* MgZnAl4O8 (space group F-43m), neutral V(O) defect (next to 3 Al and 1 Zn), 28-atom cell, from the pure elements: SevenNet-l3i5 (machine-learned potential) formation energy E_f 6.24 eV